With DFT-PBEsol, we obtain for a neutral missing bismuth atom (site 2 of 2) in Bi2FeAlO6 (R3, rhombohedral) (cell size N_atoms = 40) (remark: not the ground state) an average outward relaxation of the first-neighbor shell around the defect of 0.152 Å and a largest host-atom relaxation distance of 0.295 Å.
With PET-OMAD-S (machine-learned potential), we obtain for ordered In0.25Ga0.75Sb (P-43m, cubic) a Poisson's ratio (Hill) of 0.276, a theoretical Vickers hardness (H_v, empirical model) of 3.795 GPa, a longitudinal acoustic velocity (polycrystalline average) of 3.805 km s⁻¹, an isotropic aggregate V_S of 2.116 km s⁻¹ and a Θ_D (elastic) of 225.8 K.